Calculated properties

| crystal | case | functional | remark | lowest-formation-energy charge state with the Fermi level at the valence band edge of amorphous InGaZnO4 [e] | most stable charge state when E_F lies at the CBM of a-InGaZnO4 [e] |
|---|---|---|---|---|---|
| Al on Ga's site with added F near the interface of amorphous SiO2 on amorphous InGaZnO4 (model 2) | d_int = 2.3 Å (in a-InGaZnO4, from interface #1) | DFT (r2SCAN) | one site in one model; shallow levels aren't counted; the passivant doesn't stay bonded at the defect; includes a wider rearrangement of the stack; its depth differs with its charge | 1 | -1 |
| V_O–N complex near the a-Al2O3/a-InGaZnO4 interface | d_int = 1.2 Å (in a-Al2O3, from interface #1) | TASK | one site in one model; shallow levels aren't counted; includes a wider rearrangement of the stack | 4 | -1 |